{"compound": "ordered AlSb0.5As0.5", "space_group": "P-4m2, tetragonal", "system": "Ta interstitial, alloy with an ordered atomic arrangement", "method": "r²SCAN+rVV10", "Bader charge on Ta for defect charge state q = +2 [e]": 0.64, "Bader charge on Ta for defect charge state q = +1 [e]": 0.29, "Bader charge on Ta for defect charge state q = 0 [e]": 0.07}
{"compound": "InAl3P4", "space_group": "P-43m", "system": "interstitial Ta, an ordered alloy", "method": "DFT (r2SCAN)", "Bader charge on Ta for defect charge state q = +4 [e]": 1.45, "Bader charge on Ta for defect charge state q = +2 [e]": 0.90, "Bader charge on Ta for defect charge state q = +1 [e]": 0.66, "Bader charge on Ta for defect charge state q = 0 [e]": 0.39, "Bader charge on Ta for defect charge state q = -1 [e]": 0.14}
{"compound": "ordered In0.5Al0.5P", "space_group": "P-4m2, tetragonal", "system": "Ta incorporated on the In sublattice", "method": "DFT (r2SCAN)", "Bader charge on Ta for defect charge state q = +2 [e]": 1.75, "Bader charge on Ta for defect charge state q = +1 [e]": 1.60, "Bader charge on Ta for defect charge state q = 0 [e]": 1.42}
{"compound": "ordered In0.25Al0.75As", "space_group": "P-43m, cubic", "system": "Ta interstitial, alloy with an ordered atomic arrangement", "method": "DFT (r2SCAN)", "Bader charge on Ta for defect charge state q = +2 [e]": 0.74, "Bader charge on Ta for defect charge state q = +1 [e]": 0.48, "Bader charge on Ta for defect charge state q = 0 [e]": 0.17, "Bader charge on Ta for defect charge state q = -1 [e]": -0.10}
{"compound": "ordered Sc0.125Al0.875N", "space_group": "Cm, monoclinic", "system": "Ta interstitial, alloy with an ordered atomic arrangement", "method": "DFT (r2SCAN)", "remark": "this charge state isn't settled", "Bader charge on Ta for defect charge state q = +1 [e]": 0.84}
{"compound": "silicon carbodiimide nitride (Si2CN4)", "space_group": "Aea2, orthorhombic", "system": "Ta incorporated on the C sublattice", "method": "DFT (r2SCAN)", "Bader charge on Ta for defect charge state q = +2 [e]": 2.51, "Bader charge on Ta for defect charge state q = +1 [e]": 2.42, "Bader charge on Ta for defect charge state q = 0 [e]": 2.40, "Bader charge on Ta for defect charge state q = -1 [e]": 2.41, "Bader charge on Ta for defect charge state q = -2 [e]": 2.41, "Bader charge on Ta for defect charge state q = -3 [e]": 2.37}